Relaxed structures from a DFT study of these cases:
- the reaction Zr(N2H4)* + N2H4(g) → Zr(N2H4)2* at a top Zr atom (originally bonded to 6 F; already out on the surface, 6.4 Å from its lattice site) on fluorinated monoclinic ZrO2(-111), with 18.0 F per nm²
- the reaction Zr(N2H4)2* + 4 F* → Zr vacancy + ZrF4(N2H4)2(g) at a top Zr atom (originally bonded to 6 F; already out on the surface, 6.4 Å from its lattice site) on fluorinated monoclinic ZrO2(-111), with 18.0 F per nm²
- the reaction Zr* + 4 F* → Zr vacancy + ZrF4(g) at a top Zr atom (originally bonded to 6 F; already out on the surface, 6.4 Å from its lattice site) on fluorinated monoclinic ZrO2(-111), with 18.0 F per nm²
- the reaction Zr* + 4 F* + 2 N2H4(g) → Zr vacancy + ZrF4(N2H4)2(g) at a top Zr atom (originally bonded to 6 F; already out on the surface, 6.4 Å from its lattice site) on fluorinated monoclinic ZrO2(-111), with 18.0 F per nm²
- a top Zr atom (originally bonded to 6 F; already out on the surface, 6.4 Å from its lattice site) carrying 1 N2H4 on fluorinated monoclinic ZrO2(-111), with 18.0 F per nm²
- a top Zr atom (originally bonded to 6 F; already out on the surface, 6.4 Å from its lattice site) carrying 2 N2H4 on fluorinated monoclinic ZrO2(-111), with 18.0 F per nm²

They can include metastable forms and reference structures, such as a clean host or a free molecule. Learned potentials proposed many of the starting structures, and made any amorphous part.

A slab (F48H8N4O48Zr36), relaxed in r2SCAN+rVV10 with the first 48 atoms held:
144
Lattice="11.9703 0 0 -4.9808 11.1149 0 0 0 30" pbc="T T F"
F 9.416 1.998 6.005
F 3.769 5.708 6.004
F -1.879 9.416 6
F 6.556 1.361 6.582
F 0.907 5.067 6.582
F 7.224 8.771 6.582
F 2.499 2.951 6.812
F 8.819 6.657 6.812
F 3.168 10.36 6.813
F -0.054 2.424 6.918
F 6.268 6.127 6.92
F 0.618 9.832 6.919
F 1.662 0.015 7.116
F 7.983 3.722 7.116
F 2.332 7.427 7.116
F 10.669 0.321 7.457
F 5.018 4.027 7.457
F -0.633 7.733 7.457
Zr 9.733 2.516 7.792
Zr 4.082 6.221 7.793
Zr -1.568 9.925 7.79
O 4.276 0.652 7.855
O -1.375 4.358 7.854
O 4.945 8.062 7.856
Zr 6.382 0.217 8.083
Zr 0.73 3.923 8.081
Zr 7.05 7.628 8.082
Zr 3.832 2.529 8.253
Zr -1.818 6.235 8.253
Zr 4.502 9.94 8.254
F 8.421 0.907 8.529
F 2.77 4.612 8.528
F -2.88 8.319 8.529
Zr 0.496 0.382 8.725
Zr 6.815 4.087 8.724
Zr 1.165 7.793 8.724
F 1.828 2.098 8.913
F 8.149 5.802 8.914
F 2.499 9.507 8.915
O 5.924 2.207 8.965
O 0.273 5.912 8.964
O 6.593 9.617 8.966
O -0.662 2.122 9.224
O 5.658 5.827 9.225
O 0.008 9.533 9.225
O 8.57 3.279 9.473
O 2.92 6.984 9.473
O -2.73 10.69 9.473
O 3.835 2.972 10.224
O -1.793 6.666 10.196
O 4.529 10.402 10.18
O 6.638 0.268 10.51
O 1.002 3.884 10.542
O 7.359 7.653 10.507
O 0.238 0.305 10.847
O 6.55 3.999 10.84
O 0.877 7.707 10.826
Zr 5.532 2.049 11.146
Zr -0.063 5.711 11.132
Zr 6.212 9.421 11.118
O 4.93 7.854 11.2
O 4.24 0.472 11.342
O -1.392 4.148 11.331
Zr 6.047 6.075 11.315
Zr 0.391 9.774 11.301
Zr -0.281 2.364 11.391
Zr 8.625 3.541 11.54
Zr 2.957 7.228 11.535
Zr -2.698 10.958 11.532
O 9.736 1.731 11.59
O 4.114 5.432 11.609
O -1.586 9.146 11.565
Zr 8.419 0.164 11.722
Zr -2.846 7.57 11.728
Zr 2.773 3.9 11.835
O 8.126 5.612 12.02
O 2.424 9.325 11.974
O 1.768 1.892 12.157
O 1.698 5.665 12.227
O 7.334 1.984 12.368
O -3.999 9.365 12.367
O 5.097 10.267 12.644
O 4.464 2.931 12.742
O -1.14 6.567 12.705
O 6.153 6.476 13.377
O 0.409 9.981 13.37
O -0.235 2.722 13.544
O 3.494 7.672 13.565
O 8.955 3.783 13.707
O -2.372 11.066 13.673
F 0.034 0.133 13.945
O -3.181 7.449 13.914
O 3.034 11.097 13.861
F 6.493 3.903 13.969
O 2.4 3.655 14.075
Zr 7.877 5.583 14.107
F 0.865 7.516 14.096
Zr 2.185 9.169 14.095
Zr 1.464 1.775 14.239
F 5.683 1.273 14.326
F 6.239 8.857 14.526
Zr -3.623 9.495 14.607
Zr 5.029 10.773 14.615
O 9.733 1.614 14.748
Zr 7.68 2.043 14.665
Zr 4.551 3.357 14.721
Zr -1.097 7.163 14.651
F 0.112 5.102 14.853
O 4.148 5.293 14.917
Zr 4.911 7.143 14.985
O -1.611 9.054 15.036
Zr -0.625 10.806 15.012
F 3.448 1.655 15.244
Zr -1.411 3.395 15.291
F -2.295 5.572 15.363
F 3.862 9.263 15.472
Zr 2.116 5.121 15.66
F 6.792 5.985 15.748
F 1.122 9.756 15.744
F 1.51 0.191 15.812
F 0.604 2.813 15.908
F 2.615 7.038 15.893
F 8.514 3.463 16.046
F 6.013 2.884 16.05
F 7.73 0.895 16.24
F 8.076 8.625 16.291
F 5.945 10.72 16.338
F -0.314 7.061 16.448
F 3.296 3.683 16.506
F 5.068 7.457 16.859
F -0.697 11.044 16.897
H 9.903 1.156 17.12
N 10.325 2.061 17.31
H -0.705 5.481 17.271
N -1.121 4.557 17.388
F 1.441 5.094 17.433
H 0.174 1.355 17.693
H 8.926 5.058 17.679
H 9.647 2.635 17.821
H -0.455 3.975 17.904
N -0.51 1.921 18.185
N 9.669 4.628 18.22
H 11.17 1.384 18.998
H -2.104 5.246 19.002

A slab (F48H8N4O48Zr36), relaxed in r2SCAN+rVV10 with the first 48 atoms held:
144
Lattice="11.9703 0 0 -4.9808 11.1149 0 0 0 30" pbc="T T F"
F 9.416 1.998 6.005
F 3.769 5.708 6.004
F -1.879 9.416 6
F 6.556 1.361 6.582
F 0.907 5.067 6.582
F 7.224 8.771 6.582
F 2.499 2.951 6.812
F 8.819 6.657 6.812
F 3.168 10.36 6.813
F -0.054 2.424 6.918
F 6.268 6.127 6.92
F 0.618 9.832 6.919
F 1.662 0.015 7.116
F 7.983 3.722 7.116
F 2.332 7.427 7.116
F 10.669 0.321 7.457
F 5.018 4.027 7.457
F -0.633 7.733 7.457
Zr 9.733 2.516 7.792
Zr 4.082 6.221 7.793
Zr -1.568 9.925 7.79
O 4.276 0.652 7.855
O -1.375 4.358 7.854
O 4.945 8.062 7.856
Zr 6.382 0.217 8.083
Zr 0.73 3.923 8.081
Zr 7.05 7.628 8.082
Zr 3.832 2.529 8.253
Zr -1.818 6.235 8.253
Zr 4.502 9.94 8.254
F 8.421 0.907 8.529
F 2.77 4.612 8.528
F -2.88 8.319 8.529
Zr 0.496 0.382 8.725
Zr 6.815 4.087 8.724
Zr 1.165 7.793 8.724
F 1.828 2.098 8.913
F 8.149 5.802 8.914
F 2.499 9.507 8.915
O 5.924 2.207 8.965
O 0.273 5.912 8.964
O 6.593 9.617 8.966
O -0.662 2.122 9.224
O 5.658 5.827 9.225
O 0.008 9.533 9.225
O 8.57 3.279 9.473
O 2.92 6.984 9.473
O -2.73 10.69 9.473
O 3.836 2.975 10.223
O -1.792 6.67 10.195
O 4.53 10.404 10.18
O 6.639 0.268 10.511
O 1.002 3.884 10.542
O 7.36 7.653 10.506
O 0.239 0.306 10.846
O 6.551 3.999 10.84
O 0.877 7.708 10.826
Zr 5.533 2.049 11.147
Zr -0.064 5.711 11.132
Zr 6.211 9.421 11.117
O 4.93 7.855 11.196
O 4.238 0.474 11.335
O -1.392 4.146 11.328
Zr 6.047 6.075 11.313
Zr 0.393 9.775 11.303
Zr -0.28 2.364 11.389
Zr 8.626 3.54 11.54
Zr 2.957 7.229 11.536
Zr -2.697 10.96 11.531
O 9.738 1.731 11.593
O 4.115 5.433 11.61
O -1.582 9.147 11.575
Zr 8.419 0.163 11.724
Zr -2.846 7.57 11.726
Zr 2.775 3.901 11.835
O 8.126 5.613 12.02
O 2.426 9.326 11.974
O 1.768 1.894 12.157
O 1.698 5.665 12.224
O 7.336 1.984 12.37
O -3.998 9.367 12.365
O 5.097 10.265 12.644
O 4.469 2.932 12.742
O -1.152 6.555 12.702
O 6.154 6.476 13.376
O 0.425 10.015 13.367
O -0.233 2.728 13.551
O 3.498 7.674 13.56
O 8.956 3.784 13.71
O -2.372 11.071 13.674
F 0.035 0.137 13.938
O -3.181 7.454 13.917
O 3.04 11.098 13.866
F 6.497 3.908 13.968
F 0.842 7.547 14.047
O 2.407 3.657 14.072
Zr 7.88 5.585 14.105
Zr 2.189 9.169 14.099
Zr 1.467 1.782 14.24
F 5.69 1.289 14.337
F 6.245 8.859 14.529
Zr -1.097 7.165 14.646
Zr -3.618 9.502 14.602
Zr 5.033 10.775 14.614
Zr 7.687 2.048 14.671
Zr 4.556 3.362 14.723
O 9.739 1.616 14.751
F 0.118 5.122 14.848
O 4.145 5.297 14.926
Zr 4.914 7.144 14.979
O -1.606 9.06 15.025
Zr -0.619 10.812 15.007
F 3.453 1.658 15.24
Zr -1.403 3.401 15.29
F -2.293 5.573 15.364
F 3.868 9.258 15.472
Zr 2.115 5.109 15.672
F 6.8 6.004 15.747
F 1.12 9.75 15.745
F 1.498 0.215 15.81
F 0.631 2.853 15.906
F 2.563 7.044 15.856
F 6.021 2.903 16.055
F 8.526 3.463 16.053
F 7.732 0.9 16.245
F 8.082 8.652 16.296
F 5.941 10.715 16.341
F -0.316 7.074 16.443
F 3.307 3.677 16.512
F 5.028 7.421 16.862
F -0.696 11.047 16.894
H 9.943 1.156 17.113
N 10.359 2.063 17.303
H -0.704 5.492 17.273
N -1.11 4.563 17.388
F 1.454 5.104 17.451
H 0.215 1.368 17.674
H 8.936 5.049 17.697
H 9.68 2.632 17.82
H -0.435 3.986 17.897
N -0.47 1.929 18.172
N 9.685 4.617 18.228
H 11.217 1.385 18.982
H -2.086 5.223 19.018

A slab (F48H8N4O48Zr36), relaxed in r2SCAN+rVV10 with the first 48 atoms held:
144
Lattice="11.9703 0 0 -4.9808 11.1149 0 0 0 30" pbc="T T F"
F 9.416 1.998 6.005
F 3.769 5.708 6.004
F -1.879 9.416 6
F 6.556 1.361 6.582
F 0.907 5.067 6.582
F 7.224 8.771 6.582
F 2.499 2.951 6.812
F 8.819 6.657 6.812
F 3.168 10.36 6.813
F -0.054 2.424 6.918
F 6.268 6.127 6.92
F 0.618 9.832 6.919
F 1.662 0.015 7.116
F 7.983 3.722 7.116
F 2.332 7.427 7.116
F 10.669 0.321 7.457
F 5.018 4.027 7.457
F -0.633 7.733 7.457
Zr 9.733 2.516 7.792
Zr 4.082 6.221 7.793
Zr -1.568 9.925 7.79
O 4.276 0.652 7.855
O -1.375 4.358 7.854
O 4.945 8.062 7.856
Zr 6.382 0.217 8.083
Zr 0.73 3.923 8.081
Zr 7.05 7.628 8.082
Zr 3.832 2.529 8.253
Zr -1.818 6.235 8.253
Zr 4.502 9.94 8.254
F 8.421 0.907 8.529
F 2.77 4.612 8.528
F -2.88 8.319 8.529
Zr 0.496 0.382 8.725
Zr 6.815 4.087 8.724
Zr 1.165 7.793 8.724
F 1.828 2.098 8.913
F 8.149 5.802 8.914
F 2.499 9.507 8.915
O 5.924 2.207 8.965
O 0.273 5.912 8.964
O 6.593 9.617 8.966
O -0.662 2.122 9.224
O 5.658 5.827 9.225
O 0.008 9.533 9.225
O 8.57 3.279 9.473
O 2.92 6.984 9.473
O -2.73 10.69 9.473
O 3.837 2.976 10.22
O -1.794 6.668 10.194
O 4.531 10.407 10.179
O 6.639 0.268 10.507
O 0.996 3.883 10.539
O 7.36 7.651 10.507
O 0.238 0.306 10.845
O 6.553 4 10.839
O 0.875 7.71 10.825
Zr 5.534 2.049 11.144
Zr -0.065 5.712 11.132
Zr 6.211 9.419 11.116
O 4.93 7.856 11.194
O 4.235 0.475 11.326
O -1.392 4.141 11.349
Zr 6.048 6.074 11.313
Zr 0.393 9.777 11.302
Zr -0.28 2.362 11.386
Zr 8.625 3.536 11.544
Zr 2.955 7.232 11.535
Zr -2.697 10.96 11.53
O 9.741 1.73 11.603
O 4.115 5.436 11.606
O -1.58 9.148 11.579
Zr 8.416 0.163 11.722
Zr -2.844 7.571 11.727
Zr 2.78 3.906 11.83
O 8.132 5.607 12.024
O 2.426 9.329 11.972
O 1.762 1.897 12.152
O 1.696 5.667 12.215
O 7.339 1.982 12.366
O -3.995 9.369 12.361
O 5.092 10.264 12.642
O 4.475 2.93 12.733
O -1.162 6.554 12.697
O 6.15 6.471 13.368
O 0.434 10.047 13.361
O -0.234 2.716 13.587
O 3.493 7.679 13.558
O 8.942 3.764 13.747
O -2.373 11.081 13.676
F 0.032 0.135 13.93
F 6.498 3.914 13.939
O -3.185 7.458 13.919
O 3.044 11.105 13.869
O 2.43 3.664 14.043
F 0.821 7.576 14.006
Zr 7.876 5.591 14.104
Zr 2.184 9.173 14.099
Zr 1.485 1.793 14.232
F 5.695 1.308 14.345
F 6.245 8.839 14.498
Zr -1.1 7.174 14.64
Zr -3.625 9.511 14.602
Zr 5.033 10.762 14.608
Zr 7.7 2.053 14.678
Zr 4.569 3.372 14.713
O 9.749 1.594 14.812
F 0.105 5.149 14.826
O 4.135 5.297 14.92
Zr 4.903 7.138 14.976
O -1.609 9.073 15.014
Zr -0.614 10.822 15.004
F 3.461 1.672 15.239
Zr -1.376 3.407 15.309
F -2.288 5.56 15.357
F 3.855 9.256 15.471
Zr 2.094 5.068 15.687
F 6.788 6.003 15.738
F 1.104 9.731 15.742
F 1.467 0.262 15.804
F 2.515 7.013 15.835
F 0.784 3.007 15.891
F 6.059 2.951 16.039
F 8.606 3.385 16.136
F 7.65 0.891 16.246
F 8.084 8.664 16.292
F 5.967 10.593 16.326
F -0.322 7.077 16.431
F 3.336 3.685 16.527
H 11.334 1.112 16.857
F 5 7.418 16.857
F -0.688 11.065 16.889
N 10.929 1.998 17.173
H -0.9 5.579 17.3
H 8.986 1.67 17.545
N -1.344 4.673 17.47
H 9.634 4.886 17.548
F 1.397 5.092 17.461
H -0.324 2.475 17.714
N 9.847 1.718 18.082
H 9.996 0.788 18.464
N -0.95 4.338 18.821
H 0.062 4.278 18.836
H -1.382 3.445 19.052

A slab (F48H8N4O48Zr36), relaxed in r2SCAN+rVV10 with the first 48 atoms held:
144
Lattice="11.9703 0 0 -4.9808 11.1149 0 0 0 30" pbc="T T F"
F 9.416 1.998 6.005
F 3.769 5.708 6.004
F -1.879 9.416 6
F 6.556 1.361 6.582
F 0.907 5.067 6.582
F 7.224 8.771 6.582
F 2.499 2.951 6.812
F 8.819 6.657 6.812
F 3.168 10.36 6.813
F -0.054 2.424 6.918
F 6.268 6.127 6.92
F 0.618 9.832 6.919
F 1.662 0.015 7.116
F 7.983 3.722 7.116
F 2.332 7.427 7.116
F 10.669 0.321 7.457
F 5.018 4.027 7.457
F -0.633 7.733 7.457
Zr 9.733 2.516 7.792
Zr 4.082 6.221 7.793
Zr -1.568 9.925 7.79
O 4.276 0.652 7.855
O -1.375 4.358 7.854
O 4.945 8.062 7.856
Zr 6.382 0.217 8.083
Zr 0.73 3.923 8.081
Zr 7.05 7.628 8.082
Zr 3.832 2.529 8.253
Zr -1.818 6.235 8.253
Zr 4.502 9.94 8.254
F 8.421 0.907 8.529
F 2.77 4.612 8.528
F -2.88 8.319 8.529
Zr 0.496 0.382 8.725
Zr 6.815 4.087 8.724
Zr 1.165 7.793 8.724
F 1.828 2.098 8.913
F 8.149 5.802 8.914
F 2.499 9.507 8.915
O 5.924 2.207 8.965
O 0.273 5.912 8.964
O 6.593 9.617 8.966
O -0.662 2.122 9.224
O 5.658 5.827 9.225
O 0.008 9.533 9.225
O 8.57 3.279 9.473
O 2.92 6.984 9.473
O -2.73 10.69 9.473
O 3.837 2.976 10.22
O -1.794 6.668 10.194
O 4.531 10.407 10.179
O 6.639 0.268 10.508
O 0.995 3.882 10.539
O 7.36 7.651 10.507
O 0.238 0.307 10.845
O 6.553 3.999 10.839
O 0.875 7.71 10.825
Zr 5.534 2.049 11.144
Zr -0.065 5.712 11.132
Zr 6.211 9.419 11.116
O 4.93 7.856 11.194
O 4.235 0.476 11.327
O -1.391 4.141 11.35
Zr 6.049 6.074 11.312
Zr 0.394 9.778 11.302
Zr -0.28 2.362 11.386
Zr 8.625 3.536 11.545
Zr 2.955 7.232 11.536
Zr -2.697 10.96 11.53
O 9.741 1.73 11.602
O 4.115 5.436 11.605
O -1.58 9.148 11.579
Zr 8.416 0.162 11.723
Zr -2.844 7.571 11.727
Zr 2.781 3.906 11.83
O 8.132 5.607 12.024
O 2.425 9.329 11.972
O 1.761 1.897 12.152
O 1.696 5.667 12.216
O 7.339 1.983 12.366
O -3.996 9.369 12.361
O 5.092 10.263 12.642
O 4.477 2.932 12.733
O -1.164 6.554 12.697
O 6.149 6.469 13.368
O 0.434 10.047 13.361
O -0.233 2.718 13.589
O 3.493 7.678 13.558
O 8.944 3.766 13.748
O -2.374 11.08 13.678
F 0.032 0.135 13.929
F 6.499 3.913 13.943
O -3.185 7.46 13.92
O 3.044 11.104 13.869
O 2.43 3.664 14.042
F 0.82 7.576 14.005
Zr 7.877 5.592 14.104
Zr 2.184 9.173 14.099
Zr 1.484 1.793 14.233
F 5.695 1.308 14.344
F 6.245 8.838 14.498
Zr -1.1 7.174 14.641
Zr -3.625 9.51 14.601
Zr 5.033 10.762 14.608
Zr 7.699 2.053 14.68
Zr 4.568 3.372 14.714
O 9.747 1.594 14.812
F 0.103 5.15 14.825
O 4.134 5.297 14.92
Zr 4.902 7.137 14.977
O -1.61 9.073 15.015
Zr -0.613 10.822 15.004
F 3.461 1.671 15.239
Zr -1.377 3.407 15.307
F -2.29 5.562 15.359
F 3.855 9.255 15.472
Zr 2.093 5.067 15.688
F 6.789 6.006 15.738
F 1.103 9.729 15.742
F 1.463 0.267 15.805
F 2.512 7.013 15.834
F 0.787 3.012 15.891
F 6.057 2.948 16.041
F 8.605 3.384 16.136
F 7.647 0.889 16.246
F 8.083 8.668 16.294
F 5.965 10.591 16.327
F -0.323 7.078 16.432
F 3.336 3.685 16.528
H 11.342 1.114 16.851
F 4.997 7.415 16.858
F -0.688 11.064 16.889
N 10.934 1.997 17.168
H -0.9 5.577 17.299
H 8.991 1.669 17.543
N -1.345 4.672 17.469
H 9.633 4.885 17.545
F 1.396 5.094 17.463
H -0.321 2.476 17.71
N 9.853 1.713 18.078
H 10.002 0.78 18.453
N -0.953 4.335 18.82
H 0.059 4.278 18.836
H -1.383 3.441 19.049

A slab (F48H8N4O48Zr36), relaxed in r2SCAN+rVV10 with the first 48 atoms held:
144
Lattice="11.9703 0 0 -4.9808 11.1149 0 0 0 30" pbc="T T F"
F 9.416 1.998 6.005
F 3.769 5.708 6.004
F -1.879 9.416 6
F 6.556 1.361 6.582
F 0.907 5.067 6.582
F 7.224 8.771 6.582
F 2.499 2.951 6.812
F 8.819 6.657 6.812
F 3.168 10.36 6.813
F -0.054 2.424 6.918
F 6.268 6.127 6.92
F 0.618 9.832 6.919
F 1.662 0.015 7.116
F 7.983 3.722 7.116
F 2.332 7.427 7.116
F 10.669 0.321 7.457
F 5.018 4.027 7.457
F -0.633 7.733 7.457
Zr 9.733 2.516 7.792
Zr 4.082 6.221 7.793
Zr -1.568 9.925 7.79
O 4.276 0.652 7.855
O -1.375 4.358 7.854
O 4.945 8.062 7.856
Zr 6.382 0.217 8.083
Zr 0.73 3.923 8.081
Zr 7.05 7.628 8.082
Zr 3.832 2.529 8.253
Zr -1.818 6.235 8.253
Zr 4.502 9.94 8.254
F 8.421 0.907 8.529
F 2.77 4.612 8.528
F -2.88 8.319 8.529
Zr 0.496 0.382 8.725
Zr 6.815 4.087 8.724
Zr 1.165 7.793 8.724
F 1.828 2.098 8.913
F 8.149 5.802 8.914
F 2.499 9.507 8.915
O 5.924 2.207 8.965
O 0.273 5.912 8.964
O 6.593 9.617 8.966
O -0.662 2.122 9.224
O 5.658 5.827 9.225
O 0.008 9.533 9.225
O 8.57 3.279 9.473
O 2.92 6.984 9.473
O -2.73 10.69 9.473
O 3.842 2.945 10.21
O -1.815 6.641 10.205
O 4.525 10.406 10.197
O 6.671 0.237 10.539
O 1.001 3.935 10.547
O 7.336 7.629 10.552
O 0.226 0.307 10.829
O 6.554 4.005 10.82
O 0.897 7.707 10.842
Zr 5.554 2.02 11.137
Zr 6.22 9.435 11.149
Zr -0.122 5.743 11.163
O 4.254 0.466 11.304
Zr -0.258 2.354 11.306
Zr 6.035 6.069 11.343
O 4.914 7.87 11.254
O -1.398 4.142 11.366
Zr 0.396 9.78 11.359
Zr 8.614 3.537 11.489
Zr 2.97 7.262 11.507
Zr -2.691 10.968 11.542
O 9.757 1.746 11.633
O 4.067 5.441 11.565
O -1.569 9.147 11.575
Zr 8.453 0.148 11.788
Zr 2.8 3.842 11.803
Zr -2.849 7.576 11.795
O 1.759 1.899 12.105
O 8.092 5.56 12.11
O 2.472 9.317 12.06
O 7.343 1.998 12.341
O 1.677 5.676 12.358
O -3.98 9.395 12.351
O 4.562 2.971 12.701
O -1.184 6.607 12.693
O 5.142 10.287 12.684
F -0.173 2.699 13.424
O 6.037 6.426 13.403
O 0.498 10.139 13.408
O 2.681 0.015 13.628
O 3.295 7.438 13.619
F 8.82 3.713 13.701
O 2.445 3.717 13.932
O -3.258 7.446 13.921
O 8.097 0.017 13.99
F 0.761 7.59 14.062
Zr 7.7 5.562 14.198
Zr 2.176 9.207 14.185
O 0.163 0.168 14.272
Zr 1.478 1.689 14.289
Zr 2.059 5.75 14.507
F 0.048 5.257 14.555
F 6.258 8.839 14.581
Zr -3.552 9.489 14.619
Zr 7.572 2.032 14.657
Zr 4.587 3.366 14.708
O 6.563 3.892 14.696
Zr 5.23 10.872 14.707
O 5.682 1.452 14.772
F 9.768 1.716 14.811
Zr -1.248 7 14.771
O -1.506 9.003 14.934
O 4.093 5.364 14.953
Zr -0.631 10.891 15.111
F 3.36 1.735 15.223
Zr 4.888 7.189 15.151
F 3.995 9.22 15.372
F 9.389 5.547 15.463
F 6.744 6.392 15.811
F 2.464 7.346 15.83
F 1.159 9.84 15.815
F -2.903 11.015 15.941
F 1.151 2.475 16.155
F -3.89 8.692 16.331
F 1.792 4.903 16.364
F 7.837 1.876 16.533
F -0.359 6.977 16.481
F 5.715 10.745 16.565
F 3.992 3.438 16.752
F 4.397 0.081 17.017
F 4.743 7.215 17.065
H -4.255 11.061 17.813
H 2.691 0.713 17.877
Zr 2.175 3.522 17.923
H 3.155 6.2 18.07
H 0.084 1.315 18.41
H 1.561 6.226 18.416
N 2.084 1.262 18.491
N 0.791 0.607 18.579
F 0.439 3.599 18.693
N 2.435 5.758 18.651
H 2.51 1.192 19.412
F 3.402 3.368 19.403
N 2.679 5.964 20.052
H 3.154 6.853 20.173
H 3.314 5.227 20.34

A slab (F48H8N4O48Zr36), relaxed in r2SCAN+rVV10 with the first 48 atoms held:
144
Lattice="11.9703 0 0 -4.9808 11.1149 0 0 0 30" pbc="T T F"
F 9.416 1.998 6.005
F 3.769 5.708 6.004
F -1.879 9.416 6
F 6.556 1.361 6.582
F 0.907 5.067 6.582
F 7.224 8.771 6.582
F 2.499 2.951 6.812
F 8.819 6.657 6.812
F 3.168 10.36 6.813
F -0.054 2.424 6.918
F 6.268 6.127 6.92
F 0.618 9.832 6.919
F 1.662 0.015 7.116
F 7.983 3.722 7.116
F 2.332 7.427 7.116
F 10.669 0.321 7.457
F 5.018 4.027 7.457
F -0.633 7.733 7.457
Zr 9.733 2.516 7.792
Zr 4.082 6.221 7.793
Zr -1.568 9.925 7.79
O 4.276 0.652 7.855
O -1.375 4.358 7.854
O 4.945 8.062 7.856
Zr 6.382 0.217 8.083
Zr 0.73 3.923 8.081
Zr 7.05 7.628 8.082
Zr 3.832 2.529 8.253
Zr -1.818 6.235 8.253
Zr 4.502 9.94 8.254
F 8.421 0.907 8.529
F 2.77 4.612 8.528
F -2.88 8.319 8.529
Zr 0.496 0.382 8.725
Zr 6.815 4.087 8.724
Zr 1.165 7.793 8.724
F 1.828 2.098 8.913
F 8.149 5.802 8.914
F 2.499 9.507 8.915
O 5.924 2.207 8.965
O 0.273 5.912 8.964
O 6.593 9.617 8.966
O -0.662 2.122 9.224
O 5.658 5.827 9.225
O 0.008 9.533 9.225
O 8.57 3.279 9.473
O 2.92 6.984 9.473
O -2.73 10.69 9.473
O 3.841 2.959 10.203
O -1.812 6.639 10.209
O 4.533 10.409 10.194
O 6.674 0.242 10.543
O 1.006 3.939 10.55
O 7.339 7.639 10.553
O 0.226 0.3 10.829
O 6.55 4.008 10.822
O 0.902 7.703 10.849
Zr 5.539 2.029 11.146
Zr 6.231 9.434 11.148
Zr -0.112 5.743 11.167
O 4.906 7.876 11.245
O 4.249 0.455 11.271
Zr -0.26 2.358 11.292
Zr 6.033 6.078 11.346
O -1.397 4.148 11.361
Zr 0.396 9.785 11.355
Zr 8.614 3.551 11.486
Zr 2.97 7.257 11.518
Zr -2.682 10.958 11.541
O 9.755 1.751 11.615
O 4.072 5.441 11.588
O -1.57 9.145 11.57
Zr 8.459 0.154 11.766
Zr 2.815 3.832 11.814
Zr -2.844 7.575 11.799
O 2.479 9.322 12.042
O 1.752 1.89 12.088
O 8.08 5.573 12.095
O 7.353 2.002 12.333
O 1.675 5.669 12.391
O -3.973 9.398 12.372
O 4.508 2.897 12.691
O -1.161 6.614 12.703
O 5.15 10.286 12.683
F -0.184 2.661 13.401
O 6.037 6.509 13.402
O 0.481 10.126 13.402
O 2.713 0.06 13.648
O 3.243 7.445 13.646
F 8.868 3.744 13.688
O -3.246 7.435 13.914
O 8.097 0.031 13.973
O 2.425 3.69 13.955
Zr 2.156 9.242 14.148
Zr 1.511 1.676 14.239
Zr 7.665 5.562 14.181
F 0.775 7.564 14.214
O 0.185 0.132 14.341
O 6.521 3.874 14.399
Zr 2.045 5.718 14.543
Zr 7.535 2.048 14.576
F 0.026 5.219 14.587
F 9.764 1.717 14.747
F 6.252 8.865 14.696
Zr -3.531 9.471 14.66
Zr 5.232 10.857 14.694
O 5.676 1.419 14.806
Zr 4.57 3.358 14.778
Zr -1.265 6.999 14.778
O -1.473 8.99 14.925
O 4.069 5.345 14.954
Zr 4.849 7.183 15.181
Zr -0.647 10.904 15.221
F 3.268 1.815 15.434
F 3.962 9.235 15.362
F 9.341 5.535 15.477
F 6.667 6.242 15.823
F 1.176 9.823 15.817
F 2.58 7.182 15.939
F 0.739 2.365 16.013
F -2.812 10.908 15.991
H 10.416 3.458 16.127
F -3.811 8.527 16.309
F 7.975 2.446 16.415
F 1.756 4.74 16.416
F -0.488 6.833 16.541
F 5.457 11.036 16.625
F 4.826 3.433 16.721
F 4.497 0.074 17.085
N -1.252 3.711 17.063
F 4.908 7.448 17.067
H 10.573 1.683 17.387
H -1.886 4.406 17.44
N 10.779 2.536 17.912
Zr 0.91 3.488 17.877
H 2.773 6.07 18.031
H 3.679 3.741 18.19
F 1.65 1.876 18.574
H 10.131 2.617 18.687
N 2.954 4.21 18.746
H 4.198 5.796 18.741
N 3.201 5.628 18.838
F 0.129 4.491 19.296
H 3.011 3.833 19.689
